First-principles data

compound, space group, system, theory, remark, result
monoclinic Si2GeO6, C2, -, rigid-ion Morse (force field), -, "energy of mixing ΔE_mix (reference states: SiO2 and GeO2, both in space group P3121) 7.774 meV atom⁻¹"
Ca2NH, P-3m1, "(11-20) surface, 10.4 Å film", LAK, doubtful: it includes the strain energy of another functional's geometry, surface energy 1.09 J/m²
PdAu, P-6m2, "(11-20) surface, 5.6 Å film", DFT (PBEsol), -, surface energy 1.61 J/m²
trigonal Mo2S3Te, P3m1, "neutral vacancy on the S sublattice (site 2 of 3), supercell of 24 atoms", HSEsol, doubtful, total spin magnetic moment of the cell 0.500 μB; maximum site-projected spin moment 0.256 μB